Computed values

r2SCAN gives SnPbSi₄CGe₅ in R3, #146 (remark: doubtful: the cell and its end members may not have kept one structure) a mixing energy relative to Sn₂Si₄CGe₅ and Pb₂Si₄CGe₅ in the R3 structure of 10.98 meV atom⁻¹.